crystal; symmetry; case; method; remark; result
Sr₂Pd₂Ga(010) slab; C2/c, #15; 11.9-Å-thick slab; HSE06; -; computed band gap 0.00 eV
ScGeTaO₆(100) slab; P4₂nm, #102; 7.0-Å-thick slab; r2SCAN+D3(BJ); -; ionization potential (IP) 7.90 eV
ScBiO₃; P1̄, #2; neutral Sc on the Bi site, vs. pure elements, 30 atoms/cell; WC; doubtful: it includes the strain energy of another functional's geometry; defect formation energy -5.10 eV
SiGe(0001) slab; P6̄m2, #187; hydrogen-terminated film, 12.9 Å thick; PBEsol; -; ionization potential (IP) 4.35 eV